1. Y$_{4}$Ru$_{2}$Pt (No. 166): r2SCAN number of electrons in occupied 4d states per Y atom 2.0, DOS-weighted average of E − E$_{F}$ over occupied Y 4d states -1.84 eV, number of electrons in occupied 4d states per Ru atom 7.6, DOS-weighted average of E − E$_{F}$ over occupied Ru 4d states -1.44 eV, number of electrons in occupied 5d states per Pt atom 9.0, DOS-weighted average of E − E$_{F}$ over occupied Pt 5d states -3.51 eV
2. Na$_{3}$NpTi$_{2}$S$_{6}$ (No. 12): r2SCAN formation energy from the elements -1.68 eV per atom